First-principles data

[LDA (VWN)] As1 Br1 Po1 (space group P3m1, trigonal) (remark: doubtful: the gap is so narrow that the bands may be inverted): mean electron effective mass = 0.27 m_e
[HSE06 hybrid DFT] At1 Ba2 Na1 O6 (space group Fm3̄m, cubic): theoretical band gap = 2.89 eV
[r2SCAN meta-GGA] Ga1 Hf3 Mn1 Sb2 Zr2 (space group Amm2, orthorhombic), moments aligned ferromagnetically: formation energy = -0.50 eV/atom
[r2SCAN meta-GGA] MnMo7 (space group P4/mmm), +1.6% biaxial strain in the (100) plane, other dimensions held: density of states within about 0.2 eV of the Fermi level = 0.649 states/eV per atom, spin polarisation near the Fermi level = 20.35 %, largest spin moment on one atom = 3.080 μB
[r2SCAN meta-GGA] Ag2 Bi1 Cl4 S2 Sb1 (space group Amm2, orthorhombic): mean electron effective mass = 0.39 m_e
[r2SCAN meta-GGA] Na₃NiO₂ (sodium nickel oxide) (space group P4₂/mnm, tetragonal): net magnetic moment = 0.17 μB/atom
[MACE-MPA-0 (machine-learned potential)] Ta2P2SO (space group P-1): formation energy = -1.04 eV/atom
[DFT (PBEsol)] NaIBr2 (space group R-3m): formation energy = -0.98 eV/atom
[PET-OMat-S (machine-learned potential)] Mo-Co-Al compound Mo₂Co₃Al (space group P4/mmm, tetragonal): formation energy = -0.18 eV/atom
[r2SCAN meta-GGA] Ir-Co-Rh-Al compound IrCoRhAl₄ (space group Amm2, orthorhombic), biaxial ε∥ = -1%, (001) plane: volume = 13.9 Å³/atom
[PBEsol+SOC] Sc₅FeTe₄ (scandium iron telluride) (space group I4/m, tetragonal), pressurized to 0.5 GPa: net magnetic moment = 0.08 μB/atom
[r2SCAN meta-GGA] Cu-Rh-Al compound CuRhAl₄ (space group Cmmm, orthorhombic): volume = 14.1 Å³/atom